With PBE+D4, we obtain for Na6O2BrI [P4/mmm] (+1% biaxial strain in the (100) plane) an average electron effective mass of 0.28 mₑ.